DFT results

| crystal | system | functional | remark | quadrupole coupling C_Q of ⁷¹Ga [MHz] |
|---|---|---|---|---|
| amorphous-phase InGaZnO$_4$ | Ga atom (bonded to 6 O; 3.98 Å from the defect) at an O vacancy (charge +2; the missing O was bonded to 3 In and 1 Ga; nearest metals In at 2.1 Å, Ga at 2.3 Å, In at 2.5 Å, In at 3.0 Å and Ga at 3.3 Å) | LAK on r2SCAN geometries | such values missed their lab check; a learned potential made the glass; includes a lasting rearrangement of the glass | 15.0 |